Crystal  Space group  Theory  Density of states at the Fermi level with spin-orbit coupling [per eV per atom]
InPt4Ca2Sb3  #115  r²SCAN  0.48